Simulation summary

At the DFT-PBEsol level, pyrite-type PtP₂ (Pa3̄) shows a minimum optical phonon frequency ω_min at the Γ point (imaginary modes negative) of 126.3 cm-1, a mean phonon thermal conductivity κ_ph at a temperature of 300 K of 64.28 W/(m K) and a Tr(κ_L)/3 at 300 K with zero isotopic mass variance of 67.72 W/(m K). In experiments on PtP2 (Pa-3), the thermal conductivity is 0.26 W/(cm K) (polycrystal, 300 K, hot-pressed sample).